We ran PBE on the BaPSe₃ (010) surface in P2₁/c, monoclinic (8.1 Å slab) and found that its electron affinity is 4.17 eV.